Within HSE06 with a spin-orbit shift, 1L-PbI2/1L-Mo0.5W0.5Te2 is found to have a theoretical Eg(Mo0.5W0.5Te2) of 1.286 eV and a theoretical Eg(PbI2) of 2.450 eV.

Within r2SCAN+rVV10, monoclinic AgSbTeSe (Cm, no. 8) is found to have a visible light transmittance of a 10 nm film of 31 %.

Within r2SCAN + spin-orbit coupling, Zr2FeIr3 (R-3m) is found to have a magnetocrystalline anisotropy coefficient of 8.62 MJ/m³ and an anisotropy energy E_ani of 5.3 meV per magnetic atom.

Within HSE06 + spin-orbit coupling, holes in rhombohedral Bi3InSe6 (R3m, no. 160) is found to have a maximum PF/τ at room temperature of 5.6 ×10¹⁰ W/(m K² s), a maximum PF/τ at 600 K of 15 ×10¹⁰ W/(m K² s) and a maximum PF/τ at 900 K of 28 ×10¹⁰ W/(m K² s).

The V_Ba defect in hexagonal antiperovskite Ba3SbN was studied in r2SCAN+rVV10 with HSE06 band edges, where its charge-state transition level (+/2+) referenced to the VBM equals 0.32 eV and its charge-state transition level (+/2+) under the CBM equals 1.11 eV.

monoclinic Na4CuAuP2 (C2/m, no. 12) was studied in r²SCAN, where its electric field gradient (EFG) Vzz at gold nuclei equals -55.2 ×10²¹ V/m², its ηQ(Au) equals 0.33, its size of the Au NMR quadrupolar coupling CQ equals 730 MHz and its highest Au NQR frequency equals 372 MHz.

FeCr2O8(NO2) (C2/m) was studied in r2SCAN + spin-orbit coupling, where its Fe orbital moment for magnetization along [0.98 0 1] equals 0.015 μ_B and its Fe orbital moment for magnetization along the b axis equals 0.013 μ_B.

Within r2SCAN+rVV10 with HSE06 band edges, the trigonal La2O2S(0001)/cubic PbS(111) interface (remark: this method missed its lab check) is found to have an electron barrier from PbS into La2O2S of 2.23 eV.

Within r²SCAN, monoclinic InIr2O6 (P2_1/m, no. 11) is found to have a size of the Ir NMR quadrupolar coupling CQ of 502 MHz and a highest Ir NQR frequency of 259 MHz.

monoclinic Na4Pu3TiS8 (C2/m, no. 12) was studied in r²SCAN, where its local magnetic moment on Ti equals 0.90 μ_B.

Within r2SCAN+rVV10, Hg3SnTe2F6 (P-3m1) is found to have an electric field gradient (EFG) Vzz at mercury nuclei of -63.7 ×10²¹ V/m², a ηQ(Hg) of 0.25, a size of the Hg NMR quadrupolar coupling CQ of 596 MHz and a highest Hg NQR frequency of 301 MHz.

Within r²SCAN, the 197Au Mössbauer effect in orthorhombic Sr2AuIn5 (Cmcm, no. 63) is found to have a quadrupole splitting (QS) at the Au site of 3.07 mm/s, an electric field gradient (EFG) Vzz at gold nuclei of 28.9 ×10²¹ V/m² and a ηQ(Au) of 0.13.